1. alpha-quartz SiO2 (P3221), Re on Si's site, charge 0, spin 1/2, about C2 symmetry, nucleus: O with 1 Si at 1.62 Å and 1 Re at 1.89 Å, 1.89 Å from the atom with the most spin, mean of 2 alike: HSE06 hybrid DFT ¹⁷O HFC principal value Aii (lowest in magnitude) 7.20 MHz, ¹⁷O A-tensor eigenvalue of intermediate magnitude 12.3 MHz, ¹⁷O principal hyperfine coupling constant (largest in magnitude) -25.0 MHz, core correction A1c to the ¹⁷O Fermi-contact hyperfine coupling 6.45 MHz
2. MgO, nearest-neighbor N(O)–Na(Mg) pair, charge 0, spin 1, about C2v symmetry, nucleus: O with 6 Mg at 2.09 to 2.15 Å, 2.92 Å from the atom with the most spin, mean of 2 alike: HSE06 hybrid DFT ¹⁷O HFC principal value Aii (lowest in magnitude) 0.42 MHz, ¹⁷O A-tensor eigenvalue of intermediate magnitude 0.43 MHz, ¹⁷O principal hyperfine coupling constant (largest in magnitude) -13.8 MHz, core correction A1c to the ¹⁷O Fermi-contact hyperfine coupling 3.75 MHz
3. alpha-Al₂O₃ (R3̄c), nearest-neighbor Cl(O)–Ge(Al) pair, charge -1, spin 1/2, about C1 symmetry, nucleus: O with 4 Al at 1.86 to 1.99 Å, 2.81 Å from the atom with the most spin: HSE06 hybrid DFT ¹⁷O HFC principal value Aii (lowest in magnitude) -50.0 MHz, ¹⁷O A-tensor eigenvalue of intermediate magnitude -50.0 MHz, ¹⁷O principal hyperfine coupling constant (largest in magnitude) -66.1 MHz, core correction A1c to the ¹⁷O Fermi-contact hyperfine coupling 3.35 MHz
4. hexagonal GeO₂, nearest-neighbor Al(Ge)–Si(Ge) pair, charge +1, spin 1, about C1 symmetry, nucleus: O with 1 Al at 1.84 Å and 1 Ge at 1.86 Å, with the most spin: HSE06 hybrid DFT ¹⁷O HFC principal value Aii (lowest in magnitude) 38.3 MHz, ¹⁷O A-tensor eigenvalue of intermediate magnitude 40.2 MHz, ¹⁷O principal hyperfine coupling constant (largest in magnitude) -153 MHz, core correction A1c to the ¹⁷O Fermi-contact hyperfine coupling 54.3 MHz
5. hexagonal La2O3 (P-3m1), N on O's site next to a vacancy of La, charge -3, spin 1/2, on the O site with 6 La at a mean 2.73 Å, about C1 symmetry, nucleus: O with 4 La at 2.36 to 2.44 Å, 4.72 Å from the atom with the most spin: HSE06 hybrid DFT ¹⁷O HFC principal value Aii (lowest in magnitude) -6.28 MHz, ¹⁷O A-tensor eigenvalue of intermediate magnitude -6.31 MHz, ¹⁷O principal hyperfine coupling constant (largest in magnitude) -16.3 MHz, core correction A1c to the ¹⁷O Fermi-contact hyperfine coupling 2.68 MHz
6. o-HfO₂ (Pca2₁), point defect Y(Hf), charge +1, spin 1, about C1 symmetry, nucleus: O with 3 Hf at 2.06 to 2.30 Å and 1 O at 2.32 Å, 2.81 Å from the atom with the most spin: HSE06 hybrid DFT (remark: a lower, rearranged state exists; the defect's images may have set the spin's place; the electron may be partly the host's own) ¹⁷O HFC principal value Aii (lowest in magnitude) 5.83 MHz, ¹⁷O A-tensor eigenvalue of intermediate magnitude 6.78 MHz, ¹⁷O principal hyperfine coupling constant (largest in magnitude) -81.1 MHz, core correction A1c to the ¹⁷O Fermi-contact hyperfine coupling 25.1 MHz
7. ordered Hf₀.₅Zr₀.₅O₂ (Pc), nearest-neighbor F(O)–W(Hf) pair, polar orthorhombic phase, Hf and Zr in alternate (001) planes, charge -1, spin 1, on the O site with 2 Hf and 1 Zr at a mean 2.11 Å, about C1 symmetry, nucleus: O with 2 Zr at 2.13 to 2.25 Å, 1 W at 2.15 Å and 1 Hf at 2.21 Å, 2.15 Å from the atom with the most spin: HSE06 hybrid DFT ¹⁷O HFC principal value Aii (lowest in magnitude) 2.21 MHz, ¹⁷O A-tensor eigenvalue of intermediate magnitude -3.75 MHz, ¹⁷O principal hyperfine coupling constant (largest in magnitude) -6.96 MHz, core correction A1c to the ¹⁷O Fermi-contact hyperfine coupling 2.28 MHz
8. rutile TiO₂ (P4₂/mnm), point defect Ir(Ti), charge +1, spin 1, about D2h symmetry, nucleus: O with 3 Ti at 1.94 to 1.97 Å, 4.08 Å from the atom with the most spin, mean of 8 alike: HSE06 hybrid DFT ¹⁷O HFC principal value Aii (lowest in magnitude) 0.01 MHz, ¹⁷O A-tensor eigenvalue of intermediate magnitude 0.07 MHz, ¹⁷O principal hyperfine coupling constant (largest in magnitude) -1.30 MHz, core correction A1c to the ¹⁷O Fermi-contact hyperfine coupling 0.27 MHz
9. beta-Ga₂O₃, nearest-neighbor Cl(O)–Li(Ga) pair, charge +1, spin 1, on the Ga site with 4 O at a mean 1.84 Å and the O site with 3 Ga at a mean 1.91 Å, about Cs symmetry, nucleus: O with 3 Ga at 1.86 to 2.04 Å, 2.4 Å from the atom with the most spin, mean of 2 alike: HSE06 hybrid DFT ¹⁷O HFC principal value Aii (lowest in magnitude) -6.80 MHz, ¹⁷O A-tensor eigenvalue of intermediate magnitude -6.93 MHz, ¹⁷O principal hyperfine coupling constant (largest in magnitude) -53.1 MHz, core correction A1c to the ¹⁷O Fermi-contact hyperfine coupling 13.1 MHz
10. wurtzite ZnO (P63mc), S on O's site next to a vacancy of O, charge +1, spin 1/2, about Cs symmetry, nucleus: O with 4 Zn at 1.93 to 1.99 Å, 3.49 Å from the atom with the most spin, mean of 2 alike: HSE06 hybrid DFT (remark: this charge is never the stable one) ¹⁷O HFC principal value Aii (lowest in magnitude) -16.0 MHz, ¹⁷O A-tensor eigenvalue of intermediate magnitude -16.1 MHz, ¹⁷O principal hyperfine coupling constant (largest in magnitude) -32.3 MHz, core correction A1c to the ¹⁷O Fermi-contact hyperfine coupling 4.21 MHz
11. C-type Y₂O₃, nearest-neighbor Al(Y)–V(O) pair, charge +1, spin 1/2, on the Y site with 6 O at a mean 2.28 Å, about C1 symmetry, nucleus: O with 1 Al at 1.87 Å and 3 Y at 2.37 to 2.53 Å, 2.37 Å from the atom with the most spin: HSE06 hybrid DFT ¹⁷O HFC principal value Aii (lowest in magnitude) -12.3 MHz, ¹⁷O A-tensor eigenvalue of intermediate magnitude -12.6 MHz, ¹⁷O principal hyperfine coupling constant (largest in magnitude) -19.1 MHz, core correction A1c to the ¹⁷O Fermi-contact hyperfine coupling 1.31 MHz
12. ZrSiO4 (I41/amd), P on Si's site next to Y on Zr's site, charge +1, spin 1/2, about Cs symmetry, nucleus: O with 1 Si at 1.69 Å, 1 Zr at 2.28 Å and 1 Y at 2.50 Å, with the most spin: HSE06 hybrid DFT ¹⁷O HFC principal value Aii (lowest in magnitude) 66.3 MHz, ¹⁷O A-tensor eigenvalue of intermediate magnitude 67.0 MHz, ¹⁷O principal hyperfine coupling constant (largest in magnitude) -270 MHz, core correction A1c to the ¹⁷O Fermi-contact hyperfine coupling 94.2 MHz
13. HfSiO4 (I41/amd), P on Si's site next to Ti on Hf's site, charge -1, spin 1, about Cs symmetry, nucleus: O with 1 Si at 1.60 Å, 1 Hf at 2.16 Å and 1 Ti at 2.19 Å, 2.19 Å from the atom with the most spin, mean of 2 alike: HSE06 hybrid DFT ¹⁷O HFC principal value Aii (lowest in magnitude) 1.56 MHz, ¹⁷O A-tensor eigenvalue of intermediate magnitude 2.17 MHz, ¹⁷O principal hyperfine coupling constant (largest in magnitude) 3.27 MHz, core correction A1c to the ¹⁷O Fermi-contact hyperfine coupling -0.01 MHz
14. monoclinic ZrO₂ (P2₁/c), point defect Ta(Zr), charge 0, spin 1/2, about C1 symmetry, nucleus: O with 3 Zr at 2.17 to 2.25 Å and 1 Ta at 2.23 Å, 2.23 Å from the atom with the most spin: HSE06 hybrid DFT ¹⁷O HFC principal value Aii (lowest in magnitude) -0.92 MHz, ¹⁷O A-tensor eigenvalue of intermediate magnitude 3.73 MHz, ¹⁷O principal hyperfine coupling constant (largest in magnitude) 4.77 MHz, core correction A1c to the ¹⁷O Fermi-contact hyperfine coupling -0.01 MHz
15. antiferrodistortive SrTiO₃, point defect Cr(Ti), charge 0, spin 1, about C1 symmetry, nucleus: O with 1 Ti at 1.90 Å, 1 Cr at 1.99 Å and 3 Sr at 2.68 to 2.77 Å, 1.99 Å from the atom with the most spin: HSE06 hybrid DFT (remark: some of the distortion may be the host's own) ¹⁷O HFC principal value Aii (lowest in magnitude) -1.64 MHz, ¹⁷O A-tensor eigenvalue of intermediate magnitude 3.22 MHz, ¹⁷O principal hyperfine coupling constant (largest in magnitude) 4.20 MHz, core correction A1c to the ¹⁷O Fermi-contact hyperfine coupling -0.54 MHz
16. InGaZnO4 (P2/m), Ir on Ga's site, Ga and Zn ordered in rows, charge 0, spin 1, about Cs symmetry, nucleus: O with 2 Zn at 1.96 Å, 1 Ga at 2.04 Å and 1 Ir at 2.10 Å, 2.1 Å from the atom with the most spin: HSE06 hybrid DFT ¹⁷O HFC principal value Aii (lowest in magnitude) -31.5 MHz, ¹⁷O A-tensor eigenvalue of intermediate magnitude -46.7 MHz, ¹⁷O principal hyperfine coupling constant (largest in magnitude) -63.5 MHz, core correction A1c to the ¹⁷O Fermi-contact hyperfine coupling 12.6 MHz